- I5InTl4 (#71), (010)-oriented surface, film thickness 10.3 Å: DFT-PBEsol E_surf 0.10 J m⁻²
- Al2OTi6 (#164), (0001)-oriented surface, film thickness 9.3 Å: SevenNet-0 (machine-learned potential) E_surf 1.68 J m⁻²
- AgGaSe3Zn (#8), (010)-oriented surface, film thickness 10.0 Å: DFT-PBEsol E_surf 0.31 J m⁻²
- BaRhZn2 (#160), (11-20)-oriented surface, film thickness 6.5 Å: DFT-r2SCAN E_surf 0.80 J m⁻²
- AsK2Pb2Sb (#156), (11-20)-oriented surface, film thickness 8.8 Å: DFT-PBEsol E_surf 0.36 J m⁻²
- α-NaS2Sb, (001)-oriented surface, film thickness 5.7 Å: PET-OMAD-S+D3(BJ) (machine-learned potential) E_surf 0.48 J m⁻²
- Ag3CuIn (#62), (100)-oriented surface, film thickness 3.5 Å: r2SCAN+D3(BJ)-ATM (remark: doubtful: it includes the strain energy of another functional's geometry) E_surf 1.21 J m⁻²
- Ag5Cu3 (R3m), (11-20) surface, 4.2 Å film: DFT-r2SCAN E_surf 1.19 J m⁻²
- BiLu2O2 (#139), (101)-oriented surface, film thickness 3.6 Å: MACE-MPA-0 (machine-learned potential) E_surf 0.87 J m⁻²
- Se4Ti3 (#12), (010)-oriented surface, film thickness 6.9 Å: optB88-vdW (remark: doubtful: it includes the strain energy of another functional's geometry) E_surf 0.95 J m⁻²
- HfN5NbZr3 (#107), (110)-oriented surface, film thickness 4.5 Å: DFT-r2SCAN E_surf 1.55 J m⁻²
- CoTa5 (#12), (100)-oriented surface, film thickness 9.6 Å: EAM (force field) E_surf 2.52 J m⁻²
- Ag3Al4Zn4 (#2), (100)-oriented surface, film thickness 14.1 Å: DFT-PBEsol E_surf 1.13 J m⁻²
- Ga4Ni3Sr3 (#160), (11-20)-oriented surface, film thickness 15.4 Å: DFT-r2SCAN E_surf 1.06 J m⁻²
- BaAgBiTe3 (P21/m), (010) surface, 4.5 Å film: PET-OMat-S+D3(BJ) (machine-learned potential) E_surf 0.49 J m⁻²
- TeZr2 (#12), (100)-oriented surface, film thickness 7.6 Å: DFT-r2SCAN E_surf 0.86 J m⁻²